Simulation summary

At the HSE06@PBE level, hexagonal lanthana shows a calculated energy band gap of 5.73 eV. Experimentally, La2O3 (P-3m1) has a band gap of 5.8 eV (hexagonal).